Computed values

compound	case	method	remark	result
hydroxylated m-HfO$_{2}$(-111) with terminal and bridging OH coverages of 2.3 and 2.3 nm⁻²	F atom (bonded to Hf, and to Hf of the surface; one of 2 alike) of intact adsorbed HfF4, adsorption density 0.76 nm⁻²	HSE06 ΔSCF on r2SCAN+rVV10 geometries	its lab check passed, but had no case like this	fluorine 1s ionisation energy referred to the adsorbate-free surface's vacuum level after calibration against a single measured line 690.51 eV
hydroxylated α-Al$_{2}$O$_{3}$(0001) termination with 15.3 μ-OH/nm²	F atom (bonded to Zr) of intact adsorbed ZrF4, adsorption density 0.73 nm⁻²	r2SCAN ΔSCF on r2SCAN+rVV10 geometries	its lab check passed, but had no case like this	fluorine 1s ionisation energy referred to the adsorbate-free surface's vacuum level after calibration against a single measured line 687.67 eV
bare Ru(0001)	F atom (in F3S; bonded to S; F-S 1.69 Å) of reacted SF4 (split into F3S (on Ru) and F (on Ru)), coverage 0.99 per nm²	RPBE ΔSCF on r2SCAN+rVV10 geometries	its lab check passed, but had no case like this; other products may be lower	F 1s binding energy (referenced to the Fermi level, calibrated to one measured line) 683.67 eV
clean monoclinic ZrO$_{2}$(-111) surface	F atom (in F3Si; bonded to Si; one of 2 alike) of reacted SiF4 (split into F3Si (on O and Zr) and F (on Zr)), adsorption density 0.75 nm⁻²	r2SCAN ΔSCF on r2SCAN+rVV10 geometries	its lab check passed, but had no case like this; other products may be lower	fluorine 1s ionisation energy referred to the adsorbate-free surface's vacuum level after calibration against a single measured line 692.56 eV
β-Si$_{3}$N$_{4}$ (0001) facet functionalized with NH$_{2}$ at 6.0/nm² and NH at 6.0/nm²	F atom (bonded to Ti; one of 2 alike) of intact adsorbed TiF4, adsorption density 0.67 nm⁻²	PBEsol ΔSCF on r2SCAN+rVV10 geometries	its lab check passed, but had no case like this	fluorine 1s ionisation energy referred to the adsorbate-free surface's vacuum level after calibration against a single measured line 688.73 eV
Si(100)-(2×1) with two F atoms per dimer, one at each end	surface F atom (bonded to Al of the adsorbate; 0.7 Å below the adsorbate-free surface's top heavy atom) beside reacted AlMe2Cl (split into CH3AlClF (with F from the slab, on F) and CH3 (on Si)), adsorption density 0.85 nm⁻²	PBEsol ΔSCF on r2SCAN+rVV10 geometries	its lab check passed, but had no case like this; other products may be lower	fluorine 1s ionisation energy referred to the adsorbate-free surface's vacuum level after calibration against a single measured line 690.98 eV
clean Mo(110)	F atom (bonded to C; one of 3 alike) of intact adsorbed CF3COOH, adsorption density 0.89 nm⁻²	RPBE ΔSCF on r2SCAN+rVV10 geometries	its lab check passed, but had no case like this	F 1s binding energy (referenced to the Fermi level, calibrated to one measured line) 687.63 eV